First-principles data

* bare W(110) slab, tetrakis(dimethylamido)zirconium adsorbed on a full inhibitor layer of (dimethylamino)trimethylsilane (bound by SiMe3(NMe2) → SiC5H14N* + ½ H2; 2.0 per nm²), less one molecule per cell,, 1.48 nm² periodic slab, gas held at 10 Pa: transition-state theory on r2SCAN+rVV10 (remark: not checked against measurements; with estimated vibrations) base-10 logarithm of the equilibrium fractional coverage of the intact adsorbate at 250 °C, without reactions 0.0
* a-Si<sub>3</sub>N<sub>4</sub> slab terminated by NH<sub>2</sub> (4.3 nm⁻²) and NH (4.3 nm⁻²), p-toluidine adsorbed, 1.16 nm² periodic slab, gas held at 10 Pa: transition-state theory on ωB97M-V//r2SCAN+rVV10 (remark: not checked against measurements; one patch of a glass that a learned potential made; the slab has a lower form) base-10 logarithm of the equilibrium fractional coverage of the intact adsorbate at 250 °C, without reactions -5.6
* bare Cu(111) slab, tetraisopropoxohafnium adsorbed on a full inhibitor layer of butanethiol (bound by BuSH → C4H9S* + ½ H2; 6.1 per nm²), 1.48 nm² periodic slab, gas held at 10 Pa: transition-state theory on rev-vdW-DF2//r2SCAN+rVV10 (remark: not checked against measurements; with estimated vibrations) base-10 logarithm of the equilibrium fractional coverage of the intact adsorbate at 250 °C, without reactions -10.7
* clean TiN(100), bis(ethylbenzene)molybdenum adsorbed on a full inhibitor layer of ethanol (bound by EtOH → C2H5O* + ½ H2; 6.7 per nm²), 1.78 nm² periodic slab, gas held at 10 Pa: transition-state theory on optB88-vdW//r2SCAN+rVV10 (remark: not checked against measurements; its electronic state is in doubt; with estimated vibrations) base-10 logarithm of the equilibrium fractional coverage of the intact adsorbate at 250 °C, without reactions -6.8
* amorphous SiO<sub>2</sub> with 4.1×10¹⁴ OH/cm², chlorotrimethylsilane adsorbed, 1.45 nm² periodic slab, gas held at 10 Pa: transition-state theory on optB88-vdW//r2SCAN+rVV10 (remark: not checked against measurements; one patch of a glass that a learned potential made; the slab has a lower form) base-10 logarithm of the equilibrium fractional coverage of the intact adsorbate at 250 °C, without reactions -2.7
* bare Ru(0001), (1,3-cyclohexadiene)(p-cymene)ruthenium adsorbed on a full inhibitor layer of bis(dimethylamino)dimethylsilane (bound by SiMe2(NMe2)2 → SiC6H17N2* + ½ H2; 1.9 per nm²), less one molecule per cell,, 1.57 nm² cell, gas at 10 Pa: transition-state theory on optB88-vdW//r2SCAN+rVV10 (remark: not checked against measurements; it binds more strongly between the inhibitors; rates may be too high at low temperature; with estimated vibrations) base-10 logarithm of the equilibrium fractional coverage of the intact adsorbate at 250 °C, without reactions -0.7
* bare Mo(110) slab, MoO2Cl2 adsorbed on a full inhibitor layer of hexanethiol (bound by HexSH → C6H13* + S* + ½ H2; 2.6 per nm²), less one molecule per cell,, 1.54 nm² periodic slab, gas held at 10 Pa: transition-state theory on r2SCAN+rVV10 (remark: not checked against measurements; the inhibitors move aside, over an unknown barrier; with estimated vibrations) base-10 logarithm of the equilibrium fractional coverage of the intact adsorbate at 400 °C, without reactions 0.0
* bare C54-TiSi2(001), MoO2Cl2 adsorbed on a full inhibitor layer of (dimethylamino)trimethylsilane (bound by SiMe3(NMe2) → SiC3H9* + C2H6N*; 1.3 per nm²), less one molecule per cell,, 1.57 nm² cell, gas at 10 Pa: transition-state theory on r2SCAN+rVV10 (remark: not checked against measurements; the slab has a lower form; with estimated vibrations) base-10 logarithm of the equilibrium fractional coverage of the intact adsorbate at 400 °C, without reactions 0.0
* native oxide of molybdenum, modeled as amorphous MoO<sub>3</sub> with 4.1 OH per nm², MoO2Cl2 adsorbed on a full inhibitor layer of butanethiol (bound by BuSH + OH* → C4H9S* + H2O; 4.1 per nm²), 1.46 nm² periodic slab, gas held at 10 Pa: transition-state theory on optB88-vdW//r2SCAN+rVV10 (remark: not checked against measurements; one patch of a glass that a learned potential made; with estimated vibrations) base-10 logarithm of the equilibrium fractional coverage of the intact adsorbate at 400 °C, without reactions -7.6
* amorphous Al2O3 with 7.2 OH per nm², tricarbonyl(trimethylenemethane)ruthenium adsorbed on a full inhibitor layer of acetic acid (bound by AcOH + OH* → C2H3O2* + H2O; 5.4 per nm²), 1.11 nm² cell, gas at 10 Pa: transition-state theory on optB88-vdW//r2SCAN+rVV10 (remark: not checked against measurements; one patch of a glass that a learned potential made; the reference layer relaxed to a lower form; the slab has a lower form; with estimated vibrations) base-10 logarithm of the equilibrium fractional coverage of the intact adsorbate at 250 °C, without reactions -7.7
* amorphous TiO2 with 4.1 OH per nm², dicarbonyl(cyclopentadienyl)(ethyl)ruthenium adsorbed, 1.46 nm² cell, gas at 10 Pa: transition-state theory on optB88-vdW//r2SCAN+rVV10 (remark: not checked against measurements; one patch of a glass that a learned potential made) base-10 logarithm of the equilibrium fractional coverage of the intact adsorbate at 250 °C, without reactions -3.7
* amorphous Ta<sub>2</sub>O<sub>5</sub> with 4.7×10¹⁴ OH/cm², tricarbonyl(2,3-dimethylbutadiene)ruthenium adsorbed, 1.27 nm² periodic slab, gas held at 10 Pa: transition-state theory on ωB97M-V//r2SCAN+rVV10 (remark: not checked against measurements; one patch of a glass that a learned potential made; the slab has a lower form) base-10 logarithm of the equilibrium fractional coverage of the intact adsorbate at 250 °C, without reactions -3.7
* AlN(0001) with every outermost Al atom capped, 75% by NH<sub>2</sub> and 25% by NH<sub>3</sub>, MoOF4 adsorbed, 1.00 nm² periodic slab, gas held at 10 Pa: transition-state theory on r2SCAN+rVV10 (remark: not checked against measurements; includes a surface proton's move; the polar slab has an unscreened field) base-10 logarithm of the equilibrium fractional coverage of the intact adsorbate at 250 °C, without reactions -4.1
* amorphous HfO<sub>2</sub> with 6.7×10¹⁴ OH/cm², MoCl5 adsorbed on a full inhibitor layer of 3-hexyne (bound by hexyne + H* → C6H11*; 2.5 per nm²), less one molecule per cell,, 1.19 nm² periodic slab, gas held at 10 Pa: transition-state theory on optB88-vdW//r2SCAN+rVV10 (remark: not checked against measurements; one patch of a glass that a learned potential made; with estimated vibrations) base-10 logarithm of the equilibrium fractional coverage of the intact adsorbate at 400 °C, without reactions -3.9
* wurtzite CoO(0001) with 5.7 bridging OH per nm² (a model of native cobalt oxide), tetrakis(dimethylamido)hafnium adsorbed on a full inhibitor layer of butanethiol (bound by BuSH + OH* → C4H9S* + H2O; 5.7 per nm²), 1.40 nm² periodic slab, gas held at 10 Pa: transition-state theory on rev-vdW-DF2//r2SCAN+rVV10 (remark: not checked against measurements; this method nearly closes the oxide's gap; with estimated vibrations) base-10 logarithm of the equilibrium fractional coverage of the intact adsorbate at 250 °C, without reactions -11.3
* bare Ir(111) slab, RuO4 adsorbed, 1.02 nm² periodic slab, gas held at 10 Pa: transition-state theory on r2SCAN+rVV10 (remark: a lower, reacted state exists) base-10 logarithm of the equilibrium fractional coverage of the intact adsorbate at 250 °C, without reactions 0.0
* 2×1-reconstructed Si(100) with both atoms of each dimer terminated by one H apiece, (cyclopentadienyl)tris(dimethylamido)hafnium adsorbed, 1.18 nm² periodic slab, gas held at 10 Pa: transition-state theory on optB88-vdW//r2SCAN+rVV10 (remark: not checked against measurements) base-10 logarithm of the equilibrium fractional coverage of the intact adsorbate at 250 °C, without reactions -7.5
* bare Si<sub>0.5</sub>Ge<sub>0.5</sub>(100) in the p(2×2) buckled-dimer reconstruction, SiH2Cl2 adsorbed, 1.22 nm² periodic slab, gas held at 10 Pa: transition-state theory on optB88-vdW//r2SCAN+rVV10 (remark: not checked against measurements; a lower, reacted state exists; one random arrangement of the alloy) base-10 logarithm of the equilibrium fractional coverage of the intact adsorbate at 250 °C, without reactions -7.4